compound; symmetry; case; theory; adsorption energy of whole O2 in RPBE [eV]
Cu8As; I4/mmm; (301) facet; RPBE; -0.36
Pd4B; C2/c; (001) facet; RPBE; -0.50
ErPdGa; Pnma; (101) facet; RPBE; -3.68